DFT results

r2SCAN+rVV10 run on MgF2 (110), ligand transfer F* + AlCl(CH3)2 → Cl* + AlF(CH3)2, which hands Cl to a top Mg atom (originally bonded to 5 F), 1.58 nm² supercell (remark: not checked against measurements) finished: energy of the lowest-energy bound state located relative to the separated reactants = -2.16 eV
ωB97M-V//r2SCAN+rVV10 run on F-covered monoclinic HfO2(-111), 18.3 F atoms/nm², ligand transfer F* + AlCl(CH3)2 → CH3* + AlFCl(CH3), which hands CH3 to a top Hf atom (originally bonded to 5 F and 3 O), 1.31 nm² supercell (remark: not checked against measurements; the starting site has a lower form; the surface is metastable, as it has a lower form) finished: energy of the lowest-energy bound state located relative to the separated reactants = -1.53 eV
RPBE//r2SCAN+rVV10 run on fluorinated (010)-oriented beta-phase Ga2O3, fluorine areal density 11.6×10¹⁴ cm⁻², ligand transfer F* + AlH(CH3)2 → H* + AlF(CH3)2, which hands H to a top Ga atom (originally bonded to 3 F and 2 O), 1.37 nm² supercell (remark: not checked against measurements; the surface is metastable, as it has a lower form) finished: energy of the lowest-energy bound state located relative to the separated reactants = -2.67 eV, E(separated products) − E(most strongly bound state found) = 1.05 eV
rev-vdW-DF2//r2SCAN+rVV10 run on fluorinated ZnO(10-10) in the wurtzite structure, 11.9×10¹⁴ F/cm², ligand transfer F* + B(CH3)3 → CH3* + BF(CH3)2, which hands CH3 to a top Zn atom (originally bonded to 4 F and 1 O), 1.34 nm² supercell (remark: not checked against measurements; the surface is metastable, as it has a lower form) finished: energy of the lowest-energy bound state located relative to the separated reactants = -0.61 eV, E(separated products) − E(most strongly bound state found) = 0.49 eV